Simulation summary

LAK on r²SCAN geometries gives the 102 O atoms in In-Ga-Zn oxide (amorphous, 2:3:1 metal atomic ratio) (defect-free, quenched sample 4) (remark: such values missed their lab check; a learned potential made the glass) a site-averaged absolute value of C_Q for ¹⁷O (all O sites) of 4.07 MHz, a mean oxygen-17 quadrupolar coupling magnitude C_Q for the 72 atoms with 3 metal nearest neighbours of 4.63 MHz and a mean oxygen-17 quadrupolar coupling magnitude C_Q for the 29 atoms with 4 metal nearest neighbours of 2.65 MHz.